Calculated properties

r2SCAN+rVV10 gives a substitutional chromium impurity at the silicon site in stishovite (SiO2) (1 of 16 replaced) a substitution energy of 2.8 eV.